Simulation summary

| compound | system | method | remark | solute segregation energy to the energetically preferred site from a substitutional site in bulk NiAl (negative if bound) [eV] |
|---|---|---|---|---|
| Mn replacing Ni at the coincidence-site interface joining the (110) face of NiAl to the (110) face of body-centred cubic Ta | one solute atom per 0.70 nm², matched at 2:3 surface cells, rotated by 0°, Ta strained by 0.1% and 0.1% | RPBE | not checked against measurements; an idealized interface, with no sites tried inside the Ta | -0.44 |